[r²SCAN+rVV10] amorphous C71H15Si14 at 2.812 g/cm³ (remark: a learned potential made the glass; the glass is under strong stress): harmonic specific heat at 100 K = 0.135 J/g·K, harmonic specific heat at 150 K = 0.284 J/g·K, harmonic specific heat at 200 K = 0.445 J/g·K, harmonic specific heat at 250 K = 0.604 J/g·K, harmonic specific heat at 300 K = 0.753 J/g·K, harmonic specific heat at 400 K = 1.01 J/g·K
[r²SCAN+rVV10] amorphous (SiO₂)₀.₈₅(SrO)₀.₁₅ (remark: a learned potential made the glass): harmonic specific heat at 100 K = 0.256 J/g·K, harmonic specific heat at 150 K = 0.386 J/g·K, harmonic specific heat at 200 K = 0.494 J/g·K, harmonic specific heat at 250 K = 0.583 J/g·K, harmonic specific heat at 300 K = 0.658 J/g·K, harmonic specific heat at 400 K = 0.772 J/g·K
[r²SCAN+rVV10] amorphous Si94Zn6 oxide (remark: a learned potential made the glass; the cells have voids): harmonic specific heat at 100 K = 0.259 J/g·K, harmonic specific heat at 150 K = 0.403 J/g·K, harmonic specific heat at 200 K = 0.524 J/g·K, harmonic specific heat at 250 K = 0.626 J/g·K, harmonic specific heat at 300 K = 0.713 J/g·K, harmonic specific heat at 400 K = 0.846 J/g·K
[r²SCAN+rVV10] amorphous As29S71 (remark: a learned potential made the glass): harmonic specific heat at 100 K = 0.306 J/g·K, harmonic specific heat at 150 K = 0.393 J/g·K, harmonic specific heat at 200 K = 0.446 J/g·K, harmonic specific heat at 250 K = 0.480 J/g·K, harmonic specific heat at 300 K = 0.501 J/g·K, harmonic specific heat at 400 K = 0.525 J/g·K
[r²SCAN+rVV10] amorphous Si₀.₈₃La₀.₁₇O₀.₈₂N₀.₇₃ (remark: a learned potential made the glass): harmonic specific heat at 100 K = 0.186 J/g·K, harmonic specific heat at 150 K = 0.299 J/g·K, harmonic specific heat at 200 K = 0.397 J/g·K, harmonic specific heat at 250 K = 0.480 J/g·K, harmonic specific heat at 300 K = 0.550 J/g·K, harmonic specific heat at 400 K = 0.654 J/g·K
[r2SCAN] amorphous Co₅₉Fe₃₀P₁₁ (at.%) (remark: a learned potential made the glass; some cells are partly ordered): harmonic specific heat at 100 K = 0.240 J/g·K, harmonic specific heat at 150 K = 0.327 J/g·K, harmonic specific heat at 200 K = 0.373 J/g·K, harmonic specific heat at 250 K = 0.399 J/g·K, harmonic specific heat at 300 K = 0.414 J/g·K, harmonic specific heat at 400 K = 0.431 J/g·K
[r²SCAN+rVV10] amorphous Sb₃₂Te₅₀Se₁₈ (at.%) (remark: a learned potential made the glass): harmonic specific heat at 500 K = 0.211 J/g·K, harmonic specific heat at 600 K = 0.212 J/g·K
[r²SCAN+rVV10] amorphous Zn71Ga15W14 oxide (remark: a learned potential made the glass): harmonic specific heat at 500 K = 0.507 J/g·K, harmonic specific heat at 600 K = 0.522 J/g·K